Computed values

| Compound | Space group | Case | Method | Remark | Result |
|---|---|---|---|---|---|
| InScAl2N4 | P3m1 | using the InGaAl2N4 cell parameters | AK13 | - | one-third of the trace of the high-frequency dielectric tensor 5.088; direction-averaged n(0) 2.256 |
| cubic Cs2AgBiBr6 | - | (001)-plane biaxial strain: +1.2% | GGA-PBEsol | - | one-third of the trace of the high-frequency dielectric tensor 5.387; direction-averaged n(0) 2.321; birefringence n_∥ − n_⊥ relative to the optic axis 0.040 |
| Cd2HgS2Te | I-4m2 | - | AK13 | - | one-third of the trace of the high-frequency dielectric tensor 6.165; direction-averaged n(0) 2.483 |
| C5H8BrIN2OTe | P-1 | - | HLE16 | - | one-third of the trace of the high-frequency dielectric tensor 3.314; direction-averaged n(0) 1.821 |
| Ba2LaSbO6 | R-3 | (0001)-plane biaxial strain: -0.5% | GGA-PBEsol | - | one-third of the trace of the high-frequency dielectric tensor 4.371; direction-averaged n(0) 2.091; birefringence n_∥ − n_⊥ relative to the optic axis -0.026 |
| CaCdC2O6 | R-3 | using the CaMgC2O6 cell parameters | GGA-PBEsol | - | one-third of the trace of the high-frequency dielectric tensor 3.180; direction-averaged n(0) 1.783; birefringence n_∥ − n_⊥ relative to the optic axis -0.221 |
| ZrTiPd2Si2 | R3m | - | GGA-PBEsol | doubtful | one-third of the trace of the high-frequency dielectric tensor 19.81; direction-averaged n(0) 4.451 |
| GaInP2 | P3m1 | - | GGA-PBEsol | doubtful | one-third of the trace of the high-frequency dielectric tensor 10.93; direction-averaged n(0) 3.305 |